Calculated properties

compound & space group & theory & remark & result \\
\hline
SrCa$_5$Zn$_6$ & Cmmm & DFT (r2SCAN) & - & mean net atomic charge of Sr from Bader analysis 1.22 e; mean net atomic charge of Ca from Bader analysis 1.29 e; mean net atomic charge of Zn from Bader analysis -1.28 e \\
Zr$_5$Au$_4$In & P4/mmm & DFT (r2SCAN) & - & In 5p electron count per atom (filled states) 2.3; centre of gravity of the occupied In 5p states with respect to the Fermi energy -2.77 eV \\
Cu$_8$Zn & I4/mmm & DFT (r2SCAN) & - & optical reflectivity R at 450 nm 58 %; optical reflectivity R at 550 nm 67 %; optical reflectivity R at 633 nm 82 %; optical reflectivity R at 650 nm 85 % \\
Rb$_2$AgCuBr$_4$Cl$_2$ & I4/mmm & r²SCAN+U+rVV10 & - & shortest Ag–Cl distance 2.42 Å; shortest Cu–Br distance 2.43 Å; shortest Rb–Br distance 3.64 Å \\
K2GeSe2S & P-1 & r²SCAN+rVV10 & - & electron m* at 2° relative to the c axis 0.77 m₀; effective mass of electrons at an angle of 19° to the crystallographic b axis 1.8 m₀; m$_e$* (11° from a*) 3.6 m₀ \\
Fe$_2$Ni$_{21}$B$_6$ & Fm-3m & DFT (r2SCAN) & - & average volume per atom 10 Å³ per atom \\
Li$_2$SrOs$_2$O$_7$ & I4/mmm & DFT (r2SCAN) & - & Sr NQCC (absolute value) 3.64 MHz; highest ν$_{NQR}$(Sr) 0.606 MHz \\
Zr$_2$Ru$_3$Sb$_2$ & R3m & DFT (r2SCAN) & - & E$_g$ (r2SCAN, no SOC) 0.78 eV \\
Mg$_2$Mn$_2$Ta$_2$O$_9$ & P-3c1 & r²SCAN+U & - & shear modulus 69.1 GPa; Young's modulus 182 GPa; Poisson's ratio σ 0.31; density ρ 6.52 g/cm^3; bulk modulus −V(∂P/∂V) 161 GPa; universal elastic anisotropy index 0.28 \\
KAs$_4$O$_6$I & P6/mmm & r²SCAN+rVV10 & - & in-plane (ab) hole effective mass 0.67 m₀; hole mass parallel to the c-axis 3.3 m₀ \\
Y$_2$CoNiAl$_4$ & Amm2 & DFT (r2SCAN) & - & elastic modulus c$_{44}$ 45.0 GPa; elastic modulus c$_{55}$ 64.2 GPa; elastic modulus c$_{66}$ 101 GPa \\
Ta2NbWCo2 & Fmm2 & DFT (r2SCAN) & - & density of states at the Fermi energy 0.79 per eV per atom \\
Tl3PmAc2Se6 & C2/m & r²SCAN+rVV10 shifted to the HSE06 gap & 4f levels left out & theoretical absorption onset relative to the band gap 0.67 eV; direct absorption onset at α = 10 μm⁻¹ 3.50 eV; direct absorption coefficient at 589 nm 0.00 per μm; photovoltaic efficiency limit of a 0.5 μm film from direct optical transitions 7.2 % \\
AgAu$_{12}$Zn$_3$ & P4/mmm & DFT (r2SCAN) & - & bare conduction-electron plasma energy E$_p$ 7.31 eV; lowest bare plasma energy over all polarisations 6.92 eV; plasmonic quality factor −ε$_1$/ε$_2$ at 633 nm 3.0; total solar absorptance of an opaque surface 21 %; light transmittance τ$_v$ of a 10 nm layer 53 %; spectral width of the hyperbolic regime 0.00 eV \\
Ag3GeSe2S2 & C2 & DFT (r2SCAN) & - & real permittivity ε′ at 633 nm 5.0; imaginary relative permittivity (2nk) at 633 nm 0.90 \\
K3NaOs2O8 & P-3m1 & r²SCAN shifted to the HSE06 gap & - & n(0) 1.87; ε$_{inf}$ 3.48; index of refraction at 589 nm 1.97; long-wavelength Δn 0.077; birefringence (λ = 589 nm) 0.078; direct absorption onset at α = 1 μm⁻¹ 2.50 eV \\